{"formula": "CdHg₂Zn₂Te₅", "sg": "C2", "case": "(100) face, 20.0 Å film", "xc": "HSE06", "EA [eV]": 4.34}